{"formula": "the reaction CH3Br* → CH3* + Br* on Al/Sc-terminated Al3Sc(111)", "xc": "rev-vdW-DF2", "C-Br distance in the transition state (breaking bond) [Å]": 2.65, "magnitude of the transition state's imaginary frequency (rigid slab) [cm-1]": 167, "net Bader charge on the adsorbate in the transition state [e]": -0.61, "zero-point correction to the forward barrier [eV]": -0.12}